## CoCeGe$_3$, thin film exposing the (100) face, thickness ≈ 11 Å, Y substituted for the outermost Ce
GGA-PBEsol results
remark: doubtful
density of electronic states g(E) within roughly 0.2 eV on either side of the Fermi level: 1.019 states/eV per atom
spin polarisation near the Fermi level: 33.36 %

## CsRbK2PdPtTe4 in P1
GGA-PBEsol results
orientationally averaged effective hole mass (harmonic average): 0.600 m₀
energy of mixing ΔE$_{mix}$ (reference states: CsRbK$_2$Pt$_2$Te$_4$ and CsRbK$_2$Pd$_2$Te$_4$, both in space group C2): 1.553 meV atom⁻¹

## AlZr$_3$C$_2$ MAX phase, Y$_{\mathrm{Zr}}$ center (6-fold site), 1 of 18 replaced
r²SCAN results
energy of substitution: 1.46 eV

## Sn$_2$Ag$_3$AuNi$_6$ in P3m1
r²SCAN results
V/N: 15.8 A^3/atom